First-principles data

crystal, space group, system, method, remark, result
monoclinic GaInO5Sn, No. 10, -4.5% biaxial strain parallel to (001), PET-MAD-S 1.6 (machine-learned potential), -, energy relative to the unstrained structure 43.72 meV atom⁻¹; average in-plane stress (tensile positive) -11.87 GPa
tetragonal MoSi2, -, "uniaxial [001] strain of +2.4%, laterally clamped", PET-MAD-S 1.6 (machine-learned potential), -, energy relative to the unstrained structure 10.71 meV atom⁻¹; axial stress under uniaxial loading (tensile positive) 10.29 GPa
Mg2Zn2SeTe3, Pm, +3% biaxial strain in the (001) plane, MACE-MPA-0 (machine-learned potential), -, energy relative to the unstrained structure 12.97 meV atom⁻¹; average in-plane stress (tensile positive) 2.176 GPa
Ba2SrZr2SnO9, P3m1, -1% biaxial strain in the (0001) plane, MACE-MPA-0 (machine-learned potential), -, energy relative to the unstrained structure 2.563 meV atom⁻¹; average in-plane stress (tensile positive) -2.779 GPa
SnSiO4, I41md, "+2.4% biaxial strain in the (001) plane, other dimensions held", rigid-ion Morse (force field), -, energy relative to the unstrained structure 16.32 meV atom⁻¹; average in-plane stress (tensile positive) 9.828 GPa
tetragonal ordered Hf0.5Zr0.5GeO4, No. 82, uniaxial strain ε = -1% along [110], DFT-PBE, -, energy relative to the unstrained structure 0.944 meV atom⁻¹; axial stress under uniaxial loading (tensile positive) -2.657 GPa
tetragonal ordered Ge0.5Si2.5N4, No. 82, +3% biaxial strain parallel to (001), SevenNet-l3i5 (machine-learned potential), -, energy relative to the unstrained structure 19.31 meV atom⁻¹; average in-plane stress (tensile positive) 10.25 GPa
monoclinic Ge2NiPdPt2Si2, No. 6, [100]–[001] shear strain: +4.5%, SevenNet-0 (machine-learned potential), -, energy relative to the unstrained structure 4.263 meV atom⁻¹; τ 1.941 GPa
h-MgO, P63/mmc, +0.75% uniaxial strain along [0001], DFT-PBE, -, energy relative to the unstrained structure 0.343 meV atom⁻¹; axial stress under uniaxial loading (tensile positive) 1.451 GPa
tetragonal As2Ga4NP, No. 82, -1% biaxial strain parallel to (001), BLYP, -, energy relative to the unstrained structure 1.563 meV atom⁻¹; average in-plane stress (tensile positive) -1.234 GPa
monoclinic P2W, No. 12, +1% biaxial strain parallel to (010), SevenNet-0 (machine-learned potential), -, energy relative to the unstrained structure 2.157 meV atom⁻¹; average in-plane stress (tensile positive) 2.242 GPa
NaFeO2, C2/m, "+2% biaxial strain in the (001) plane, other dimensions held", CHGNet 0.3.0+D3(BJ) (machine-learned potential), doubtful, energy relative to the unstrained structure 5.748 meV atom⁻¹; average in-plane stress (tensile positive) 4.358 GPa
Cu2ZnSnS4, I-4, +1.12% shear strain between [100] and [001], DFT-PBE, -, energy relative to the unstrained structure 0.329 meV atom⁻¹; τ 0.465 GPa
tetragonal BiGeScTe4, No. 119, uniaxial strain ε = +1% along [001], DFT-r2SCAN, -, energy relative to the unstrained structure 1.046 meV atom⁻¹; axial stress under uniaxial loading (tensile positive) 1.013 GPa
β-Si3N4, P63/m, +0.5% uniaxial strain along [0001], DFT-r2SCAN, -, energy relative to the unstrained structure 0.411 meV atom⁻¹; axial stress under uniaxial loading (tensile positive) 2.643 GPa
orthorhombic BN, No. 42, -0.75% biaxial strain parallel to (010), DFT (LDA), -, energy relative to the unstrained structure 3.480 meV atom⁻¹; average in-plane stress (tensile positive) -8.564 GPa
monoclinic S8Ti5Tl, No. 12, -1.2% biaxial strain parallel to (001), PET-OMAD-S (machine-learned potential), -, energy relative to the unstrained structure 1.616 meV atom⁻¹; average in-plane stress (tensile positive) -1.273 GPa
NiSc, Pm-3m, -3% biaxial strain in the (001) plane, DFT-PBEsol, doubtful, energy relative to the unstrained structure 18.84 meV atom⁻¹
hexagonal Cl3Zr, No. 193, uniaxial strain ε = -0.75% along [1-100], DFT (LDA), -, energy relative to the unstrained structure 0.103 meV atom⁻¹; axial stress under uniaxial loading (tensile positive) -0.235 GPa
BiInSe2Te, -, "sheet, +0.5% biaxial strain in its plane", DFT-PBEsol, -, energy relative to the unstrained structure 0.225 meV atom⁻¹; mean in-plane stress (σxx + σyy)/2 (negative in compression) 0.417 N/m
Y2Zr3Al3, Amm2, "+2% biaxial strain in the (010) plane, other dimensions held", MACE-MPA-0 (machine-learned potential), doubtful: it relaxed to a cell whose proportions differ from the given one's by over 8%, energy relative to the unstrained structure 6.867 meV atom⁻¹; average in-plane stress (tensile positive) 2.366 GPa
monoclinic GeN2OSi, No. 8, uniaxial strain ε = -1% along [100], PET-MAD-S 1.6 (machine-learned potential), -, energy relative to the unstrained structure 0.739 meV atom⁻¹; axial stress under uniaxial loading (tensile positive) -1.813 GPa
PtNi2TeO6, R3, -2.4% uniaxial strain along [11-20], MACE-MPA-0 (machine-learned potential), -, energy relative to the unstrained structure 2.768 meV atom⁻¹; axial stress under uniaxial loading (tensile positive) -3.080 GPa
Sc2InAlO6, R3, -1% biaxial strain in the (0001) plane, DFT-r2SCAN, -, energy relative to the unstrained structure 3.010 meV atom⁻¹; average in-plane stress (tensile positive) -4.203 GPa